DFT-LDA run on single TaOBr2 sheet adopting the NbOI2 crystal structure, relaxed from a polar start (remark: not checked against measurements; it has no polar well) finished: lattice constant along the metal–oxygen chains = 3.822 angstrom, halogen-bridged lattice constant = 6.850 angstrom, thickness measured from the bottom atomic plane to the top atomic plane = 4.17 angstrom, metal dimerisation, long minus short metal-metal distance across the halogen bridges = 0.963 angstrom
r2SCAN meta-GGA run on single NbOCl2 sheet adopting the NbOI2 crystal structure, at -2% strain along the metal-oxygen chain axis with the other axis held, relaxed from a polar start (remark: not checked against measurements) finished: lattice constant along the metal–oxygen chains = 3.803 angstrom, halogen-bridged lattice constant = 6.712 angstrom, thickness measured from the bottom atomic plane to the top atomic plane = 3.91 angstrom, metal dimerisation, long minus short metal-metal distance across the halogen bridges = 0.845 angstrom, in-plane polarization P_2D = 57 pC/m, effective charge per metal atom averaged over the polar displacement = 10.5 e